Simulation summary

crystal; space group; case; functional; remark; result
MnLaF5; C2/c; neutral fluorine vacancy (V_F) (next to 1 La and 1 Mn), cell size N_atoms = 28; r2SCAN; "not the ground state; doubtful: the run may have ended in a false, metastable or unconverged electronic or spin state"; net spin moment of the cell 19 μB
ringwoodite (Mg2SiO4); -; palladium-on-silicon substitution (Pd_Si), site fraction 1/8; r2SCAN; -; "net spin moment of the cell 4 μB; largest spin moment on one atom 1.699 μB"
ZrHf2SiC4; P3m1; indium-on-silicon substitution (In_Si), site fraction 1/4; r²SCAN+D3(BJ)-ATM; -; "net spin moment of the cell 0.923 μB; largest spin moment on one atom 0.218 μB"
palmierite-type Nb2Ba3O8; R-3m; hafnium-on-barium substitution (Hf_Ba) (4-fold site), site fraction 1/6; r2SCAN; -; net spin moment of the cell 2 μB
AlIn7P6As2; R3m; neutral indium vacancy (V_In) (site 6 of 7), cell size N_atoms = 48; r2SCAN; doubtful: the moment doesn't fit the electron count, so bands are partly filled on this k-mesh; "net spin moment of the cell 0.556 μB; largest spin moment on one atom 0.108 μB"
ramsdellite TiO2; Pnma; In substituting for Ti, 1 in 8; WC; doubtful; "net spin moment of the cell 0.354 μB; largest spin moment on one atom 0.076 μB"
FeLi2SiO4; Pmn2_1; antimony-on-iron substitution (Sb_Fe), site fraction 1/4; PBEsol; -; "net spin moment of the cell 11 μB; largest spin moment on one atom 3.117 μB"
6H-SiC; P63mc; Li substituting for Si (site 1 of 3), 1 in 24; PBEsol; doubtful: the moment doesn't fit the electron count, so bands are partly filled on this k-mesh; "net spin moment of the cell 0.884 μB; largest spin moment on one atom 0.165 μB"
monoclinic NbAlO4; -; tantalum-on-aluminum substitution (Ta_Al), site fraction 1/6; PBEsol; -; "net spin moment of the cell 1.993 μB; largest spin moment on one atom 0.295 μB"
epsilon-GaSe; -; gold-on-selenium substitution (Au_Se) (site 2 of 2), site fraction 1/16; PBEsol; doubtful: the moment doesn't fit the electron count, so bands are partly filled on this k-mesh; "net spin moment of the cell 0.765 μB; largest spin moment on one atom 0.152 μB"
Li7TaO6; R3; Re substituting for Ta, 1 in 4; PBEsol; -; "net spin moment of the cell 2 μB; largest spin moment on one atom 1.015 μB"
Sr2H2BrI; P4mm; neutral bromine self-interstitial (Br_i), cell size N_atoms = 24; PBEsol; -; "net spin moment of the cell 1 μB; largest spin moment on one atom 0.050 μB"
Cd2OS; I-42d; phosphorus-on-sulfur substitution (P_S), P doping level: 25%; PBEsol; doubtful: the moment doesn't fit the electron count, so bands are partly filled on this k-mesh; "net spin moment of the cell 0.832 μB; largest spin moment on one atom 0.203 μB"
NiTe2V2O10; P-1; neutral O vacancy (next to 1 Te and 2 V), 30-atom cell; PBEsol; -; "net spin moment of the cell 4 μB; largest spin moment on one atom 1.460 μB"
Na3NbS2Se2; Fmm2; neutral Se-on-Nb antisite, 32-atom cell; r²SCAN+rVV10; -; "net spin moment of the cell 1 μB; largest spin moment on one atom 0.277 μB"
Bi2PdSrO6; R3; sodium-on-strontium substitution (Na_Sr), site fraction 1/4; AM05; -; "net spin moment of the cell 0.999 μB; largest spin moment on one atom 0.121 μB"
4H-SnS2; -; silver-on-tin substitution (Ag_Sn), site fraction 1/8; r²SCAN+D3(BJ); doubtful: the moment doesn't fit the electron count, so bands are partly filled on this k-mesh; "net spin moment of the cell 0.800 μB; largest spin moment on one atom 0.146 μB"
ReMoTaSe6; -; bromine-on-selenium substitution (Br_Se) (next to 1 Mo and 2 Re) in a sheet, site fraction 1/18; r²SCAN+D3(BJ); -; "net spin moment of the cell 1 μB; largest spin moment on one atom 0.385 μB"
K2AuP; Cmcm; Se substituting for P, 1 in 8; AM05; doubtful; "net spin moment of the cell 0.212 μB; largest spin moment on one atom 0.027 μB"
CoMnNbHf; F-43m; neutral interstitial oxygen atom (O_i), cell size N_atoms = 32; HSE06; -; "net spin moment of the cell 10.42 μB; largest spin moment on one atom 1.716 μB"
W2Mo3S6Se4; Cm; neutral W vacancy (next to 3 S and 3 Se), 30-atom cell; rVV10; doubtful: the moment doesn't fit the electron count, so bands are partly filled on this k-mesh; "net spin moment of the cell 0.666 μB; largest spin moment on one atom 0.127 μB"
Pb2Cd2RbCs3; Pm; thallium-on-lead substitution (Tl_Pb) (site 2 of 2), site fraction 1/8; PBEsol; -; "net spin moment of the cell 1 μB; largest spin moment on one atom 0.113 μB"
LaHBr2; P6_3/mmc; neutral hydrogen vacancy (V_H), cell size N_atoms = 32; r²SCAN+D3(BJ); -; "net spin moment of the cell 1 μB; largest spin moment on one atom 0.130 μB"
scheelite-type VLuO4; -; titanium-on-vanadium substitution (Ti_V), site fraction 1/4; WC; -; "net spin moment of the cell 0.997 μB; largest spin moment on one atom 0.139 μB"
Zn4P6N12Se; I-43m; C substituting for N, 1 in 24; LDA; -; "net spin moment of the cell 1 μB; largest spin moment on one atom 0.704 μB"
Cr2Ag2SbS6; C2/m; Nb substituting for Cr, 1 in 6; TASK; -; "net spin moment of the cell 13.99 μB; largest spin moment on one atom 3.260 μB"
cubic Cu3N; -; chromium-on-copper substitution (Cr_Cu), Cr doping level: 4.17%; r2SCAN; doubtful: the moment doesn't fit the electron count, so bands are partly filled on this k-mesh; "net spin moment of the cell 4.762 μB; largest spin moment on one atom 3.263 μB"
Zn3PBrI2; Pm; germanium-on-phosphorus substitution (Ge_P), site fraction 1/4; r²SCAN+D3(BJ)-ATM; -; "net spin moment of the cell 0.999 μB; largest spin moment on one atom 0.189 μB"
Sr2OTe; Cmcm; antimony-on-tellurium substitution (Sb_Te), site fraction 1/8; PBEsol; doubtful: the moment doesn't fit the electron count, so bands are partly filled on this k-mesh; "net spin moment of the cell 0.834 μB; largest spin moment on one atom 0.389 μB"
α-GeSe; -; rhodium-on-germanium substitution (Rh_Ge), site fraction 1/16; r²SCAN+rVV10; -; "net spin moment of the cell 1 μB; largest spin moment on one atom 0.479 μB"
ReO3-type WO3; -; platinum-on-tungsten substitution (Pt_W), Pt doping level: 25%; revTPSS; -; "net spin moment of the cell 2 μB; largest spin moment on one atom 0.514 μB"
TiS2I2; -; vanadium-on-titanium substitution in a sheet, site fraction 1/8; r²SCAN+D3(BJ); -; "net spin moment of the cell 1 μB; largest spin moment on one atom 1.205 μB"